DFT results

Within PBEsol on r²SCAN geometries, one impact of a neutral 15 eV Ar atom on bare silicon (100) with p(2×2) dimer buckling (perpendicular incidence, nominal impact point 0.1 Å from the topmost Si, incidence axis 0.10 Å from Si in the top layer and 1.82 Å from Si 1.4 Å below that layer, Ts = 0 K, evaluated at the projectile's force maximum) (remark: not checked against measurements; one trajectory, not a mean) is found to have a potential energy (relative to the slab at rest and the projectile far away) of 5.33 eV. Within PBEsol on r²SCAN geometries, one impact of a neutral 6.8 eV Xe atom on bare Pt(111) (incident at 30° from the normal, on a line that passes 1.75 Å from Pt at the top and 1.50 Å from Pt at the top, slab at 0 K, at the moment of the greatest force on the projectile) (remark: not checked against measurements; one trajectory, not a mean) is found to have a potential energy (relative to the slab at rest and the projectile far away) of 2.01 eV. Within r²SCAN+rVV10 on r²SCAN geometries, one impact of a neutral 25 eV Ar atom on rearranged form of amorphous SiO2 with F (incident along the normal, aimed at a point 0.1 Å from the middle of the widest gap between the top atoms, on a line that passes 1.84 Å from F 0.5 Å below the top and 1.56 Å from O 1.2 Å below the top, slab at 0 K, at the moment of the greatest force on the projectile) (remark: not checked against measurements; one trajectory, not a mean; a learned potential made the glass) is found to have a potential energy (relative to the slab at rest and the projectile far away) of 12.40 eV. One impact of a neutral 8 eV He atom on bare W(100) slab (incident along the normal, on a line that passes 0.70 Å from W at the top and 1.64 Å from W 1.5 Å below the top, slab at 0 K, at the moment of the greatest force on the projectile) was studied in r²SCAN+rVV10 on r²SCAN geometries (remark: not checked against measurements; one trajectory, not a mean), where its potential energy (relative to the slab at rest and the projectile far away) equals 5.91 eV. One impact of a neutral 5 eV Ar atom on graphite (0001) (incidence angle 60° from the surface normal, impact parameters 1.62 and 0.99 Å to two top-layer C atoms, slab at 0 K, at peak force on the projectile) was studied in DFT-r2SCAN (remark: not checked against measurements; one trajectory, not a mean), where its potential energy (relative to the slab at rest and the projectile far away) equals 0.95 eV. One impact of a neutral 50 eV Ar atom on uncovered (-111) face of HfO2 in the monoclinic phase (incident along the normal, on a line that passes 0.80 Å from O 1.2 Å below the top and 1.59 Å from Hf 1.2 Å below the top, slab at 0 K, at the moment of the greatest force on the projectile) was studied in RPBE on r²SCAN geometries (remark: not checked against measurements; one trajectory, not a mean), where its potential energy (relative to the slab at rest and the projectile far away) equals 22.21 eV.